First-principles data

r2SCAN run on InGaZnO4 (amorphous, quench rate = 3 K/ps), O atom (bonded to 3 Ga; 3.00 Å from the defect) at an O vacancy holding one H (charge +1; as H on metal; the missing O was bonded to 2 In, 1 Ga and 1 Zn; nearest metals In at 2.1 Å, Zn at 2.2 Å, Ga at 2.2 Å, In at 2.8 Å and Ga at 3.3 Å) (remark: not checked against measurements; a learned potential made the glass; includes a lasting rearrangement of the glass; without the cell's charged background, about 0.2 eV higher per unit of positive charge; with the core hole its sign may differ) finished: initial-state ΔBE(O 1s) vs. the O mean in the defect-free film = 0.41 eV, O 1s binding energy shift in the initial-state approximation, relative to the same atom without the defect = 0.28 eV